Computed values

Formula; Symmetry; Functional; Ionisation energy of a hydrogen-like donor [meV]; Effective donor Bohr radius a_D [Å]; Static permittivity ε_s in the screened Coulomb potential of a point charge
ordered Mg₀.₇₅Zn₀.₂₅S; Pmn2₁; r2SCAN meta-GGA; 89.7; 11.8; 6.8
Cu₂InBS₄; I-4; r2SCAN meta-GGA; 31.1; 22.5; 10.3
Ba3ZnSb2O9; P63/mmc; r2SCAN meta-GGA; 15.7; 22.7; 19.9
Y₂ScN₃; P-3m1; r2SCAN meta-GGA; 0.9; 109.8; 69.4
Hg₃In₂Se₆; R3; r2SCAN+rVV10; 3.8; 111.9; 16.9
MgGa₂SiN₄; I-42m; r2SCAN meta-GGA; 51.9; 15.3; 9.0
Ga₂GeO₅; Cmcm; r2SCAN meta-GGA; 20.4; 22.5; 15.9
CdAlSbTe; R3m; r2SCAN+rVV10; 11.2; 57.4; 11.2